FeIr₂Cu in C2/m, #12 was studied in DFT-r2SCAN, where its EFG Vzz (Ir) equals 4.67 ×10²¹ V/m², its η of the EFG at Ir equals 0.52, its Ir quadrupolar coupling magnitude equals 92.1 MHz and its highest ν_NQR(Ir) equals 48.0 MHz.
Within DFT-r2SCAN, CaPdPtSi₂ in I4̄m2, #119 is found to have an EFG Vzz (Pt) of -3.59 ×10²¹ V/m², a η of the EFG at Pt of 0.00 and an EFG Vzz (Si) of -0.61 ×10²¹ V/m².